Computed values

BiNO<sub>6</sub>Se (C2/c, No. 15) was studied in r2SCAN+rVV10, where its first-neighbor distance r(N–O) equals 1.23 Å, its first-neighbor distance r(Se–O) equals 1.69 Å and its first-neighbor distance r(Bi–O) equals 2.19 Å.

Within r²SCAN, ZrMoSi (Pnma) is found to have a shear modulus of 107 GPa, an E of 270 GPa, a negative ratio of transverse to axial strain of 0.26, a ρ of 7.07 g cm⁻³, a hydrostatic bulk modulus of 187 GPa and an A^U of 0.47.

Within r²SCAN, YScGa (Pnma) is found to have a total magnetic moment per atom of 0.37 Bohr magnetons per atom.

Within r²SCAN, Zr3NbPd12 (P4/mmm) is found to have a DOS at the Fermi level of 0.39 per eV per atom.

Ga<sub>8</sub>AuPd<sub>2</sub> (C2/m, No. 12) was studied in r²SCAN, where its plasma energy ħω_p equals 5.26 eV, its square root of the mean-square Fermi velocity equals 10.3 ×10⁵ m/s, its λ × ρ<sub>0</sub> equals 19.2 ×10⁻¹⁶ Ω m², its smallest intraband plasma frequency equals 4.12 eV, its largest principal plasma frequency equals 5.88 eV and its ρλ product along the best axis equals 16.1 ×10⁻¹⁶ Ω m².

Within r2SCAN+rVV10, Cs2OsO2Cl4 (I4/mmm) is found to have an E<sub>hull</sub> of 3 meV per atom, a cohesive energy per atom of 3.92 eV per atom, a ρ of 4.24 g cm⁻³ and a ΔE<sub>f</sub> with SOC of -1.582 eV per atom.

Within r2SCAN+U, NpLiCsCl<sub>6</sub> (P-31c, No. 163) is found to have a volume magnetization μ<sub>0M</sub> of 0.11 T.

Within r²SCAN, PtPd<sub>9</sub>Sb<sub>2</sub> (P4/mmm, No. 123) is found to have an electric field gradient (EFG) V<sub>zz</sub> at antimony nuclei of -3.55 ×10²¹ V/m², a η of the EFG at Sb of 0.00, an abs(C<sub>Q</sub>) for Sb of 46.6 MHz and a highest ν<sub>NQR</sub>(Sb) of 14.0 MHz.

Within r²SCAN, Pd<sub>4</sub>La<sub>2</sub>CaSb<sub>3</sub> (P-4m2, No. 115) is found to have a computed band gap with SOC of 0.00 eV.

Within r²SCAN, Pd<sub>3</sub>MgSc<sub>4</sub> (P4/mmm, No. 123) is found to have a worst-axis ρ<sub>0λ</sub> of 13.4 ×10⁻¹⁶ Ω m².

AuAg<sub>5</sub>Te<sub>6</sub> (C2/m, No. 12) was studied in r2SCAN+rVV10, where its tellurium 5p occupation number per atom equals 4.5 and its normalized first moment of the occupied Te 5p projected density of states about E<sub>F</sub> equals -3.01 eV.

Within r2SCAN + SOC, Ag<sub>2</sub>LiRbBr<sub>4</sub> (I222, No. 23) is found to have a valence-band spin splitting Δ<sub>v</sub> of 0.00 meV and a conduction-electron spin splitting of 0.00 meV.

Within r²SCAN, CsLiTiO3 (Cmcm) is found to have a density of states effective mass for electrons of 3.3 m_0, an effective density of states at the conduction band edge at 300 K of 1.5e+20 cm⁻³, an energy separation between the two lowest conduction bands of 0.69 eV, a hole effective mass of 2.9 m_0, a m*<sub>DOS</sub>,h of 5.4 m_0 and a valence band effective density of states N<sub>v</sub> at 300 K of 3.1e+20 cm⁻³.

HgTbKBr<sub>6</sub> (P-31c, No. 163) was studied in HSE06 (remark: 4f levels left out), where its computed direct band gap equals 3.46 eV, its computed band gap with SOC equals 3.37 eV and its computed minimum direct band gap with spin-orbit coupling equals 3.37 eV.

InBi (P4/nmm) was studied in r2SCAN+rVV10, where its DOS at the Fermi level equals 0.23 per eV per atom.

Within r2SCAN+U+rVV10, TiTlRb<sub>2</sub>Cl<sub>6</sub> (Pmmn, No. 59) is found to have a first-neighbor distance r(Ti–Cl) of 2.41 Å, a first-neighbor distance r(Tl–Cl) of 3.04 Å and a first-neighbor distance r(Rb–Cl) of 3.29 Å.

FeUSi (Pnma, No. 62) was studied in r²SCAN, where its worst-axis ρ<sub>0λ</sub> equals 23.1 ×10⁻¹⁶ Ω m² and its current spin polarisation P equals -63 %.

Within r2SCAN+rVV10, NH<sub>6</sub>B<sub>11</sub>O<sub>18</sub> (C2/c, No. 15) is found to have a ΔE<sub>f</sub> of -2.16 eV per atom.

ZnAu<sub>4</sub>Ac<sub>2</sub>Si<sub>3</sub> (P-4m2, No. 115) was studied in r²SCAN, where its DOS at the Fermi level equals 0.37 per eV per atom.

Within r2SCAN+rVV10, Bi<sub>2</sub>TlLiCs<sub>2</sub> (Ibam, No. 72) is found to have an average partial charge on cesium by Bader partitioning of 0.67 e, an average partial charge on lithium by Bader partitioning of 0.87 e, an average partial charge on thallium by Bader partitioning of 0.01 e and an average partial charge on bismuth by Bader partitioning of -1.11 e.

Bi<sub>2</sub>AuPd<sub>9</sub> (P4/mmm, No. 123) was studied in r²SCAN, where its shear modulus equals 40.2 GPa, its E equals 111 GPa, its negative ratio of transverse to axial strain equals 0.38, its ρ equals 13.1 g cm⁻³, its hydrostatic bulk modulus equals 152 GPa and its A^U equals 0.93.

Within r2SCAN shifted to the HSE06 gap, molybdic anhydride (Cmcm, No. 63) is found to have a direct absorption onset at α = 1 μm⁻¹ of 3.66 eV, a computed offset of the absorption onset above the band gap of 0.90 eV, a direct absorption onset at α = 10 μm⁻¹ of 3.84 eV, an absorption coefficient at 589 nm from direct transitions of 0.00 per μm and a limiting efficiency of a 0.5-micrometre-thick solar cell based on the direct absorption spectrum of 1.0 %.

CoMn<sub>2</sub>Si (Pmmm, No. 47) was studied in r2SCAN + SOC, where its magnetization due to electron spin equals 0.53 T.

Within r²SCAN, Al<sub>5</sub>Y<sub>4</sub>Sr (P4/mmm, No. 123) is found to have a spectral reflectance R(λ) at 450 nm of 58 %, a spectral reflectance R(λ) at 550 nm of 60 %, a spectral reflectance R(λ) at 633 nm of 60 % and a spectral reflectance R(λ) at 650 nm of 61 %.

LaCu3Ge (Cmcm) was studied in r²SCAN, where its plasma energy ħω_p equals 3.59 eV, its square root of the mean-square Fermi velocity equals 4.64 ×10⁵ m/s, its λ × ρ<sub>0</sub> equals 19.0 ×10⁻¹⁶ Ω m², its smallest intraband plasma frequency equals 3.24 eV, its largest principal plasma frequency equals 3.79 eV and its ρλ product along the best axis equals 17.1 ×10⁻¹⁶ Ω m².

C<sub>5</sub>H<sub>8</sub>NO<sub>8</sub>PSr<sub>2</sub> (P-1, No. 2) was studied in r2SCAN+rVV10, where its electric field gradient (EFG) V<sub>zz</sub> at phosphorus nuclei equals 1.47 ×10²¹ V/m², its η of the EFG at P equals 0.81, its electric field gradient (EFG) V<sub>zz</sub> at nitrogen nuclei equals -11.5 ×10²¹ V/m², its η of the EFG at N equals 0.03, its abs(C<sub>Q</sub>) for N equals 5.68 MHz and its highest ν<sub>NQR</sub>(N) equals 4.31 MHz.

Within r²SCAN, Zn<sub>7</sub>Sr<sub>3</sub>Ba<sub>2</sub> (P-62m, No. 189) is found to have an average Bader volume of Ba of 34.2 Å³, an average Bader volume of Sr of 23.6 Å³ and an average Bader volume of Zn of 32.4 Å³.

Within r²SCAN, Mg<sub>4</sub>CN<sub>4</sub> (Pnma, No. 62) is found to have an energy separation between the two highest valence bands of 0.00 eV.

Within r²SCAN, CoYSi (I4/mmm, No. 139) is found to have a mean local plus induced spin moment per Co atom of 0.62 Bohr magnetons.

Ru<sub>2</sub>OF<sub>5</sub> (P3<sub>1</sub>21, No. 152) was studied in r²SCAN, where its compression modulus equals 58 GPa.

Within r2SCAN+rVV10 shifted to the HSE06 gap, C<sub>26</sub>H<sub>30</sub>N<sub>4</sub>O<sub>9</sub> (C2, No. 5) is found to have a static refractive index n(0) of 1.71, an ε<sub>∞</sub> of 2.93, a 589 nm refractive index of 1.76, a long-wavelength birefringence of 0.173, a Δn(589 nm) of 0.218 and a ν<sub>d</sub> of 20.

Within r²SCAN, InCa<sub>2</sub>O<sub>3</sub>F (P4/nmm, No. 129) is found to have an indium 5s occupation number per atom of 0.5, an occupied In 5s band center relative to the valence band maximum of -5.46 eV, an indium 5p occupation number per atom of 0.7, an occupied In 5p band center relative to the valence band maximum of -3.51 eV, an oxygen 2p occupation number per atom of 5.2 and an occupied O 2p band center relative to the valence band maximum of -2.08 eV.